{"formula": "As dangling bond (backed by two Ga and one In) with O in place of the As near the interface of Al2O3 on In0.5Ga0.5As(110)", "case": "1.0 Å deep in In₀.₅Ga₀.₅As from interface 2, the bottom (110) face of In₀.₅Ga₀.₅As in contact with Al₂O₃", "xc": "DFT (r2SCAN)", "remark": "one site in one model; one charge is only metastable; the defect moves or rebonds away from this site; the same calculation in HSE06 missed its lab check", "defect transition level (-1/-2) above EV of In₀.₅Ga₀.₅As [eV]": 0.24}